Compound, Method, Remark, Result
PbSnO3/Sr0.5Ca0.5Hf0.75Sn0.25O3 interface grown on SrSnO3(001), a dielectric-dependent hybrid+SOC, this method failed a lab check: barrier for electrons, conduction band offset (Sr0.5Ca0.5Hf0.75Sn0.25O3 relative to PbSnO3) 2.480 eV
Ca3Ti2O7(100) covered by Ga(001), r2SCAN+rVV10, -, shortest interatomic distance across the interface 1.98 Å; interfacial dipole 2.49 eV
"crystalline Ir3Ag/a-HfSiO4, with 2 O/nm² at the interface", r2SCAN with HSE06 band edges, a learned potential made the glass; doubtful, Schottky barrier height for holes 3.161 eV
BaZr0.5Ti0.5O3/KNbO3 interface grown on SrSnO3(001), a dielectric-dependent hybrid+SOC, this method failed a lab check: barrier for electrons, conduction band offset (KNbO3 relative to BaZr0.5Ti0.5O3) -1.061 eV